DFT results

| Crystal | Symmetry | Case | Method | Remark | Result |
|---|---|---|---|---|---|
| EuCdSn | No. 186 | (10-10) surface plane, 16.9 Å thick | r2SCAN | - | spin polarisation near the Fermi level 90.13 %; largest spin moment on one atom 6.569 μB |
| GdPt₂In | No. 194 | (10-10) surface plane, 3.9 Å thick | r2SCAN | doubtful | spin polarisation near the Fermi level 9.86 % |